Q: What does DFT-r2SCAN give for an O atom (bonded to 2 In and 1 Zn; 2.42 Å from the defect) at an O vacancy (charge +2; the missing O was bonded to 3 In; nearest metals In at 2.3 Å, In at 2.5 Å, In at 2.7 Å, In at 3.2 Å and Ga at 3.5 Å) in melt-quenched amorphous InGaZnO4 (quench rate 270 K/ps) (remark: not checked against measurements; a learned potential made the glass; without the cell's charged background, about 0.2 eV higher per unit of positive charge; with the core hole its sign may differ)?
A: The O 1s BE shift (initial state only) vs. mean O BE of the defect-free film is -0.10 eV and the initial-state O 1s core-level binding energy shift relative to the same atom in the defect-free structure is 0.40 eV.